Calculated properties

second activated complex formed as water breaks the Si–N bond of Si(NHSiH₃)₂(NH₂)-NHSiH₃ (a cluster mimicking silicon nitride) with the help of NH₃ in an aqueous medium, 3 further explicit waters, etchant at 1 mol/L, associative path; at this point: H transfer | B3LYP-D4/C-PCM | Si-N distance (bond to the leaving group): 1.785 Å | magnitude of the imaginary frequency: 930 cm-1
fourth intermediate in the aqueous cleavage of the Si-N bond of Si(CH3)(NH2)2-NHSiH3 (a cluster model of SiCN) by two HF, 3 further explicit waters, etchant at 1 mol/L, its parts already together, associative path; at this point: adduct | B3LYP-D4/C-PCM | Si-N distance (bond to the leaving group): 1.993 Å
second transition state in the aqueous cleavage of the Si-N bond of SiH(OH)2-NHSiH3 (a cluster model of silicon nitride) by HO2⁻ (keeping its O-O bond), 3 further explicit waters, etchant at 1 mol/L, associative path; at this point: H transfer | B3LYP-D4/C-PCM | Si-N distance (bond to the leaving group): 1.898 Å | magnitude of the imaginary frequency: 983 cm-1
the second transition state in the aqueous cleavage of the Si-N bond of Si(NH2)(OH)2-NHSiH3 (a cluster model of silicon nitride) by HF with H3PO4, 3 further explicit waters, etchant at 1 mol/L, its parts already together, associative path; at this point: H transfer | B3LYP-D4/C-PCM | Si-N distance (bond to the leaving group): 1.803 Å | magnitude of the imaginary frequency: 866 cm-1
first transition state in the aqueous cleavage of the Si-N bond of Si(OSiH3)(NH2)2-NHSiH3 (a cluster model of silicon oxynitride) by HF2⁻ with NH4⁺, 3 further explicit waters, etchant at 1 mol/L, its parts already together, associative path; at this point: Si-F forms | B3LYP-D4/C-PCM | Si-N distance (bond to the leaving group): 1.699 Å | magnitude of the imaginary frequency: 84 cm-1 | Si-F distance (forming bond): 2.501 Å | angle between the forming bond and the bond to the leaving group: 79 degrees
second transition state for Si-N bond cleavage in the silicon nitride cluster model Si(NHSiH₃)₃-NH₂ by NH₃ in water, 3 further explicit waters, etchant at 1 mol/L, associative path; at this point: H transfer | B3LYP-D4/C-PCM | Si-N distance (bond to the leaving group): 1.906 Å | magnitude of the imaginary frequency: 908 cm-1
the product complex of the gas-phase ligand exchange Ti(N(CH3)2)2Cl2 + Si2H6 → TiH(N(CH3)2)Cl2 + CH3N(CH3)SiH2SiH3, singlet | ωB97X-D3(BJ) | Si-N distance (bond that the reaction forms): 1.79 Å | Si-N Mayer bond order (bond that the reaction forms): 0.88
fifth transition state in the aqueous cleavage of the Si-N bond of SiF2-NH in the ring SiF2NH(SiH2NH)3 (a cluster model of silicon nitride) by HF, 3 further explicit waters, etchant at 1 mol/L, associative path; at this point: Si-N breaks | B3LYP-D4/C-PCM | Si-N distance (bond to the leaving group): 3.147 Å | magnitude of the imaginary frequency: 66 cm-1
second transition state in the aqueous cleavage of the Si-N bond of Si(OSi(OH)3)(OH)2-NHSiH3 (a cluster model of nitride with silica on it) by HF with HCl, 3 further explicit waters, etchant at 1 mol/L, its parts already together, associative path; at this point: Si-N breaks | B3LYP-D4/C-PCM | Si-N distance (bond to the leaving group): 2.473 Å | magnitude of the imaginary frequency: 137 cm-1
the transition state of the gas-phase ligand exchange Ti(N(CH3)2)3Cp + SiH2Cl2 → Ti(N(CH3)2)2CpCl + SiH2ClN(CH3)2, singlet path | ωB97X-D3(BJ) | Si-N distance (forming bond): 1.89 Å | Si-N Mayer bond order (forming bond): 0.76
seventh transition state in the aqueous cleavage of the Si-N bond of Si(NH2)2(OH)-NHSiH3 (a cluster model of silicon nitride) by HF, 6 further explicit waters, etchant at 1 mol/L, associative path; at this point: Si-N breaks | B3LYP-D4/C-PCM | Si-N distance (bond to the leaving group): 2.576 Å | magnitude of the imaginary frequency: 101 cm-1
first intermediate in the aqueous cleavage of the Si-N bond of Si(NH2)(OH)2-NH2 (a cluster model of silicon nitride) by HF with H3PO4, 3 further explicit waters, etchant at 1 mol/L, its parts already together, associative path; at this point: adduct | B3LYP-D4/C-PCM | Si-N distance (bond to the leaving group): 1.953 Å